DFT results

At the r²SCAN+rVV10 level, TlFr$_2$As [Amm2] shows an E$_{form}$ of -0.38 eV atom⁻¹. At the r2SCAN meta-GGA level, TiPuO$_3$Cl [C2/m] shows an E$_{form}$ of -3.24 eV atom⁻¹. According to r²SCAN+rVV10, C2H2KN5O2 [P21/c] has an E$_{form}$ of -0.15 eV atom⁻¹. According to r²SCAN+rVV10, SnBiAgSe$_3$ [P2$_1$/m] has an E$_{form}$ of -0.31 eV atom⁻¹. According to r2SCAN meta-GGA, Ti7S12 [P-1] has an E$_{form}$ of -1.57 eV atom⁻¹. At the r2SCAN meta-GGA level, Fr$_2$SbF$_8$ [C2/m] shows an E$_{form}$ of -2.52 eV atom⁻¹. According to r²SCAN+rVV10, TiBa$_2$As$_3$ [Cmcm] has an E$_{form}$ of -1.26 eV atom⁻¹. At the r2SCAN meta-GGA level, CaMnAs2 [P4/nmm] shows an E$_{form}$ of -0.88 eV atom⁻¹. At the r2SCAN meta-GGA level, CuTb2Ge4O12 [P-1, No. 2] shows an E$_{form}$ of -2.29 eV atom⁻¹. At the r2SCAN meta-GGA level, LiNpS2 [I41/amd] shows an E$_{form}$ of -1.89 eV atom⁻¹. According to r2SCAN meta-GGA, Co$_6$La$_{12}$Sb [Im$\bar{3}$] has an E$_{form}$ of -0.15 eV atom⁻¹. According to r2SCAN meta-GGA, Au$_5$Y$_6$ [Immm] has an E$_{form}$ of -0.81 eV atom⁻¹. According to r²SCAN+U, W$_2$InO$_2$F$_6$ [Cm] has an E$_{form}$ of -2.38 eV atom⁻¹. At the r²SCAN+rVV10 level, HfBaAs$_2$ [P6$_3$/mmc] shows an E$_{form}$ of -1.29 eV atom⁻¹. According to r2SCAN meta-GGA, RuTmB$_2$ [Pnma] has an E$_{form}$ of -0.72 eV atom⁻¹. According to r2SCAN meta-GGA, Al$_2$AuZr$_2$ [C2/m] has an E$_{form}$ of -0.61 eV atom⁻¹.